Computed values

ordered InP0.75As0.25 [R3m] (shear strain of +3.38% between the [1-100] and [0001] directions) was studied in PBEsol, where its mean nearest-neighbor separation equals 2.554 Å, its minimum first-shell coordination distance d_min of In equals 2.545 Å and its maximum first-shell bond length around indium equals 2.630 Å.

TiNb2CN2 [I4mm] (shear strain of +4.5% between the [001] and [100] directions) was studied in PBE, where its mean nearest-neighbor separation equals 2.153 Å, its minimum first-shell coordination distance d_min of C equals 2.073 Å and its maximum first-shell bond length around carbon equals 2.201 Å.

MgCd2Sn3O6 [P3m1] (fixed MgCd2Zn3O6 cell) was studied in PBE, where its mean nearest-neighbor separation equals 2.055 Å and its mean bond length between the Sn site and its 4 nearest neighbours equals 2.165 Å.

Within PBE, RuCu2Al [R-3m] (fixed AgCu2Al cell) is found to have a mean nearest-neighbor separation of 2.601 Å and a mean bond length between the Ru site and its 14 nearest neighbours of 2.819 Å.

Cd2NbC2 [Imm2] (fixed Cd2ReC2 cell) was studied in PBEsol, where its mean nearest-neighbor separation equals 2.164 Å and its mean bond length between the Nb site and its 4 nearest neighbours equals 2.103 Å.

Al6P3As2Sb [C2] (+2.4% shear strain between [010] and [001]) was studied in PBEsol, where its mean nearest-neighbor separation equals 2.417 Å, its minimum first-shell coordination distance d_min of P equals 2.377 Å and its maximum first-shell bond length around phosphorus equals 2.424 Å.

Within PBE, MgCdPb2O4 [Pm] (shear strain of +1.8% between the [001] and [010] directions) is found to have a mean nearest-neighbor separation of 2.104 Å, a minimum first-shell coordination distance d_min of O of 1.941 Å and a maximum first-shell bond length around oxygen of 2.364 Å.

ReSSe [P-6m2] (fixed WSSe cell) was studied in PBE+D3(BJ), where its mean nearest-neighbor separation equals 2.467 Å and its mean bond length between the Re site and its 6 nearest neighbours equals 2.467 Å.